Simulation summary

compound	space group	method	remark	highest phonon wavenumber at q = 0 (without LO–TO splitting) [cm⁻¹]
Zr6AlSi	P-6m2	PET-OMAD-S (machine-learned potential)	without LO-TO splitting	298